Calculated properties

compound & symmetry & lab value & method & bulk modulus [GPa] \\
\hline
Na6CdBr8 & No. 225 & - & GGA-PBEsol & 18 \\
Hg4TeSSe2 & Pm & - & MACE-MPA-0 (machine-learned potential) & 39 \\
trigonal tellurium & No. 152 & bulk modulus 23 GPa (298 K) & PET-OMat-S+D3(BJ) (machine-learned potential) & 34 \\
zinc-blende AlP & F-43m & bulk modulus 95 GPa & r2SCAN meta-GGA & 91 \\